First-principles data

HfCo3B2 (space group P6/mmm), r2SCAN structure
functional: LAK + Boltzmann transport with a constant mean free path
remark: the same calculation in r2SCAN missed its lab check; the lattice has imaginary phonons at 295 K in one or more functionals; so anisotropic that a polycrystal's value can lie far from the mean
Hall carrier density at 295 K from the absolute value of the average Hall coefficient: 5.87 ×10²² cm⁻³
μ_Hall/ℓ (T = 295 K, MFP ℓ in nm): 0.891 cm²/Vs

KAu4In6 (space group P-6m2, no. 187), DFT-r2SCAN optimised crystal structure
functional: LAK + Boltzmann transport with a constant mean free path
remark: the same calculation in r2SCAN missed its lab check
Hall carrier density at 295 K from the absolute value of the average Hall coefficient: 1.93 ×10²² cm⁻³
μ_Hall/ℓ (T = 295 K, MFP ℓ in nm): 1.78 cm²/Vs

BaCu2As2 (space group I4/mmm, no. 139), DFT-r2SCAN optimised crystal structure
functional: PBEsol + Boltzmann transport with a constant mean free path
remark: the same calculation in r2SCAN missed its lab check
Hall carrier density at 295 K from the absolute value of the average Hall coefficient: 7.24 ×10²² cm⁻³
μ_Hall/ℓ (T = 295 K, MFP ℓ in nm): 0.592 cm²/Vs

RhSn4 (space group I41/acd, no. 142), DFT-r2SCAN optimised crystal structure
functional: r²SCAN + Boltzmann transport with a constant mean free path
remark: this method missed its lab check; the bands' parts of the mean Hall coefficient nearly cancel, so unequal scattering could change even its sign
Hall carrier density at 295 K from the absolute value of the average Hall coefficient: 9.08 ×10²² cm⁻³
μ_Hall/ℓ (T = 295 K, MFP ℓ in nm): 0.309 cm²/Vs

Ca5Ir (space group Pnma, no. 62), at the r2SCAN equilibrium geometry, lattice constants ordered c < a < b
functional: r²SCAN with spin–orbit coupling + Boltzmann transport with a constant mean free path
remark: the same calculation in r2SCAN missed its lab check
Hall carrier density at 295 K from the absolute value of the average Hall coefficient: 1.14 ×10²² cm⁻³
μ_Hall/ℓ (T = 295 K, MFP ℓ in nm): 1.71 cm²/Vs

CaAu2Si2 (space group I4/mmm, no. 139), DFT-r2SCAN optimised crystal structure
functional: LAK + Boltzmann transport with a constant mean free path
remark: the same calculation in r2SCAN missed its lab check
Hall carrier density at 295 K from the absolute value of the average Hall coefficient: 13.3 ×10²² cm⁻³
μ_Hall/ℓ (T = 295 K, MFP ℓ in nm): 0.313 cm²/Vs

WNi4 (space group I4/m), r2SCAN structure
functional: HSE06 + Boltzmann transport with a constant mean free path
remark: the same calculation in r2SCAN missed its lab check
Hall carrier density at 295 K from the absolute value of the average Hall coefficient: 9.70 ×10²² cm⁻³
μ_Hall/ℓ (T = 295 K, MFP ℓ in nm): 0.541 cm²/Vs

SrCo2Al9 (space group P6/mmm, no. 191), DFT-r2SCAN optimised crystal structure
functional: r²SCAN with spin–orbit coupling + Boltzmann transport with a constant mean free path
remark: the same calculation in r2SCAN missed its lab check
Hall carrier density at 295 K from the absolute value of the average Hall coefficient: 0.580 ×10²² cm⁻³
μ_Hall/ℓ (T = 295 K, MFP ℓ in nm): 3.19 cm²/Vs

TiAs2 (space group Pnnm), r2SCAN structure, axes c < a < b
functional: LAK + Boltzmann transport with a constant mean free path
remark: the same calculation in r2SCAN missed its lab check; so anisotropic that a polycrystal's value can lie far from the mean
Hall carrier density at 295 K from the absolute value of the average Hall coefficient: 0.386 ×10²² cm⁻³
μ_Hall/ℓ (T = 295 K, MFP ℓ in nm): 2.66 cm²/Vs

Zr3Au2Al (space group Fd-3m), r2SCAN structure
functional: HSE06 + Boltzmann transport with a constant mean free path
remark: the same calculation in r2SCAN missed its lab check
Hall carrier density at 295 K from the absolute value of the average Hall coefficient: 0.727 ×10²² cm⁻³
μ_Hall/ℓ (T = 295 K, MFP ℓ in nm): 2.63 cm²/Vs

Heusler ScNi2Sn (space group Fm-3m), r2SCAN structure
functional: PBEsol + Boltzmann transport with a constant mean free path
remark: the same calculation in r2SCAN missed its lab check
Hall carrier density at 295 K from the absolute value of the average Hall coefficient: 5.19 ×10²² cm⁻³
μ_Hall/ℓ (T = 295 K, MFP ℓ in nm): 0.974 cm²/Vs

Li7Pb2 (space group P-3m1), r2SCAN structure
functional: HSE06 + Boltzmann transport with a constant mean free path
remark: the same calculation in r2SCAN missed its lab check; so anisotropic that a polycrystal's value can lie far from the mean
Hall carrier density at 295 K from the absolute value of the average Hall coefficient: 0.667 ×10²² cm⁻³
μ_Hall/ℓ (T = 295 K, MFP ℓ in nm): 3.83 cm²/Vs

Hf2Pd (space group I4/mmm, no. 139), DFT-r2SCAN optimised crystal structure
functional: r²SCAN + Boltzmann transport with a constant mean free path
remark: this method missed its lab check
Hall carrier density at 295 K from the absolute value of the average Hall coefficient: 4.60 ×10²² cm⁻³
μ_Hall/ℓ (T = 295 K, MFP ℓ in nm): 1.12 cm²/Vs

MgGa2 (space group Pbam, no. 55), at the r2SCAN equilibrium geometry, lattice constants ordered c < a < b
functional: r²SCAN with spin–orbit coupling + Boltzmann transport with a constant mean free path
remark: the same calculation in r2SCAN missed its lab check; so anisotropic that a polycrystal's value can lie far from the mean
Hall carrier density at 295 K from the absolute value of the average Hall coefficient: 2.09 ×10²² cm⁻³
μ_Hall/ℓ (T = 295 K, MFP ℓ in nm): 1.65 cm²/Vs

ZrNi2Al5 (space group I4/mmm, no. 139), DFT-r2SCAN optimised crystal structure
functional: HSE06 + Boltzmann transport with a constant mean free path
remark: the same calculation in r2SCAN missed its lab check; so anisotropic that a polycrystal's value can lie far from the mean
Hall carrier density at 295 K from the absolute value of the average Hall coefficient: 2.73 ×10²² cm⁻³
μ_Hall/ℓ (T = 295 K, MFP ℓ in nm): 1.38 cm²/Vs

La2Rh2In (space group P4/mbm, no. 127), DFT-r2SCAN optimised crystal structure
functional: PBEsol + Boltzmann transport with a constant mean free path
remark: the same calculation in r2SCAN missed its lab check
Hall carrier density at 295 K from the absolute value of the average Hall coefficient: 1.56 ×10²² cm⁻³
μ_Hall/ℓ (T = 295 K, MFP ℓ in nm): 1.70 cm²/Vs

TiP-type HfP, DFT-r2SCAN optimised crystal structure
functional: r²SCAN with spin–orbit coupling + Boltzmann transport with a constant mean free path
remark: the same calculation in r2SCAN missed its lab check
Hall carrier density at 295 K from the absolute value of the average Hall coefficient: 0.445 ×10²² cm⁻³
μ_Hall/ℓ (T = 295 K, MFP ℓ in nm): 4.80 cm²/Vs

Al5Mo (space group R-3c, no. 167), DFT-r2SCAN optimised crystal structure
functional: HSE06 + Boltzmann transport with a constant mean free path
remark: the same calculation in r2SCAN missed its lab check
Hall carrier density at 295 K from the absolute value of the average Hall coefficient: 1.50 ×10²² cm⁻³
μ_Hall/ℓ (T = 295 K, MFP ℓ in nm): 1.90 cm²/Vs

YAuAl (space group Pnma, no. 62), after r2SCAN structural relaxation, unit cell with b < a < c
functional: r²SCAN with spin–orbit coupling + Boltzmann transport with a constant mean free path
remark: the same calculation in r2SCAN missed its lab check; so anisotropic that a polycrystal's value can lie far from the mean
Hall carrier density at 295 K from the absolute value of the average Hall coefficient: 3.85 ×10²² cm⁻³
μ_Hall/ℓ (T = 295 K, MFP ℓ in nm): 0.812 cm²/Vs

Y2RhSi3 (space group P63/mmc, no. 194), DFT-r2SCAN optimised crystal structure
functional: r²SCAN with spin–orbit coupling + Boltzmann transport with a constant mean free path
remark: the same calculation in r2SCAN missed its lab check
Hall carrier density at 295 K from the absolute value of the average Hall coefficient: 0.803 ×10²² cm⁻³
μ_Hall/ℓ (T = 295 K, MFP ℓ in nm): 2.52 cm²/Vs

Zr4Al3 (space group P6/mmm, no. 191), DFT-r2SCAN optimised crystal structure
functional: HSE06 + Boltzmann transport with a constant mean free path
remark: the same calculation in r2SCAN missed its lab check; may not be converged
Hall carrier density at 295 K from the absolute value of the average Hall coefficient: 3.32 ×10²² cm⁻³
μ_Hall/ℓ (T = 295 K, MFP ℓ in nm): 0.975 cm²/Vs

B19 MoIr, after r2SCAN structural relaxation, unit cell with b < a < c
functional: HSE06 + Boltzmann transport with a constant mean free path
remark: the same calculation in r2SCAN missed its lab check
Hall carrier density at 295 K from the absolute value of the average Hall coefficient: 4.48 ×10²² cm⁻³
μ_Hall/ℓ (T = 295 K, MFP ℓ in nm): 2.00 cm²/Vs

CsCl-type YAu, DFT-r2SCAN optimised crystal structure
functional: r²SCAN with spin–orbit coupling + Boltzmann transport with a constant mean free path
remark: the same calculation in r2SCAN missed its lab check
Hall carrier density at 295 K from the absolute value of the average Hall coefficient: 38.7 ×10²² cm⁻³
μ_Hall/ℓ (T = 295 K, MFP ℓ in nm): 0.121 cm²/Vs

TiS (space group P-6m2, no. 187), DFT-r2SCAN optimised crystal structure
functional: LAK + Boltzmann transport with a constant mean free path
remark: the same calculation in r2SCAN missed its lab check
Hall carrier density at 295 K from the absolute value of the average Hall coefficient: 0.189 ×10²² cm⁻³
μ_Hall/ℓ (T = 295 K, MFP ℓ in nm): 3.57 cm²/Vs